Simulation summary

CuAsSe2, slab model of the (100) surface, approximately 8 Å thick, indexed in the unit cell of the ordered structure; HSE06; ionization energy: 5.3 eV
SrNiF6 [R-3m], (11-20) surface, 7.1 Å film; r2SCAN; ionization energy: 9.4 eV
Ag2HgGeSe2Te2 [Fmm2], (110) facet, 15.3 Å thick film; GAM; ionization energy: 5.0 eV
In2SeS [P63mc], nanosheet, 1 ML; LDA (remark: doubtful); ionization energy: 6.4 eV
MgGeN2 [I-42d], (110) facet, 8.3 Å thick film; rev-vdW-DF2; ionization energy: 5.5 eV
MnGeO3 [C2/c], (001) facet, 7.7 Å thick film; HISS (remark: not the ground state); ionization energy: 6.9 eV
PbO2 [Pnnm], (100) facet, 12.5 Å thick film; PBEsol; ionization energy: 7.7 eV
HfGeO4 [I41/amd], (110) surface, 11.8 Å film; optB86b-vdW; ionization energy: 8.0 eV
Ra2PdO3 [Immm], (001) surface, 13.5 Å film; r2SCAN+SOC; ionization energy: 2.0 eV
cubic BAs, (110) facet, 6.8 Å thick film; LAK; ionization energy: 5.6 eV
Y2CrMnO6 [P21/c], (010) facet, 8.5 Å thick film; HSEsol (remark: not the ground state); ionization energy: 5.9 eV
SrCdAsI [R-3m], nanosheet, 1 ML; HSE06+D3; ionization energy: 5.9 eV
SrGe2I6, neutral iodine vacancy (V_{I}) (next to 3 Ge) in a sheet, 27 atoms per supercell; PBEsol; ionization energy: 4.5 eV
W2S3Se [P21/m], nanosheet, layer count 2; HSE06@PBE; ionization energy: 5.1 eV
K2PdS2 [Cmc21], (010) facet, 5.7 Å thick film; r2SCAN; ionization energy: 2.9 eV
Li4SrAs2 [R-3m], (11-20) surface, 8.7 Å film; LDA; ionization energy: 3.9 eV